Simulation summary

rock-salt SrSe (Fm-3m, No. 225) by GLLB-SC -> calculated bandgap Eg from the GLLB-SC potential 4.40 eV; vs experiment: band gap = 3.81 eV (NaCl type, single crystal, 2 K, indirect, X conduction band to Γ valence band)